r2SCAN+rVV10//rev-vdW-DF2 gives Ir(100) with adsorbed CH4 (remark: the same calculation in rev-vdW-DF2 missed its lab check on binding energies) a G_ads (harmonic), 10 Pa, 200 °C of 0.59 eV, a G_ads (harmonic), 10 Pa, 300 °C of 0.75 eV and a G_ads (harmonic), 10 Pa, 400 °C of 0.90 eV.
r2SCAN+rVV10//rev-vdW-DF2 predicts that Co/Si-terminated CoSi2(110) with adsorbed CH3CHNCH3 (remark: the same calculation in rev-vdW-DF2 missed its lab check on binding energies) has a G_ads (harmonic), 10 Pa, 200 °C of -0.48 eV, a G_ads (harmonic), 10 Pa, 300 °C of -0.21 eV and a G_ads (harmonic), 10 Pa, 400 °C of 0.07 eV.
optB88-vdW//rev-vdW-DF2 gives Cu(acac)2 adsorbed on Al/Cu-terminated θ-CuAl2(101) (acac: acetylacetonate) (remark: the same calculation in rev-vdW-DF2 missed its lab check on binding energies; some starts fell apart, so it may be short-lived) a G_ads (harmonic), 10 Pa, 200 °C of -3.28 eV, a G_ads (harmonic), 10 Pa, 300 °C of -2.97 eV and a G_ads (harmonic), 10 Pa, 400 °C of -2.67 eV.
rev-vdW-DF2 predicts that NiI2 adsorbed on the (100) facet of NiAl with Al as the terminating layer (remark: this method missed its lab check on binding energies) has a G_ads (harmonic), 10 Pa, 200 °C of -4.13 eV, a G_ads (harmonic), 10 Pa, 300 °C of -3.86 eV and a G_ads (harmonic), 10 Pa, 400 °C of -3.59 eV.